compound; space group; expt.; theory; result
ZB indium phosphide; -; shear modulus = 34 GPa, Young's modulus = 89 GPa, C11 = 102.2 GPa (zinc blende, 300 K), C12 = 56.1 GPa (298 K), C44 = 46 GPa (single crystal, 298 K); PBEsol; "modulus of rigidity (Hill average) 32.69 GPa; Young's modulus (Voigt–Reuss–Hill average) 84.45 GPa; elastic constant C11 95.83 GPa; elastic constant C12 53.51 GPa; elastic constant C44 43.75 GPa"
orthorhombic LiBiSCl2; Cmcm, no. 63; -; r2SCAN+D3(BJ); electron band mass 0.42 m_0